First-principles data

- Si(110) with H termination away from the reaction site, reaction PH2C(CH3)3(g) → PHC(CH3)3* + H* (dissociative adsorption) at two bonded surface atoms (bare Si and bare Si), surface cell area 1.25 nm²: RPBE//r2SCAN+rVV10 (remark: not checked against measurements) adsorption energy before reaction (negative if bound) -0.52 eV, reaction energy relative to the separated reactants -1.16 eV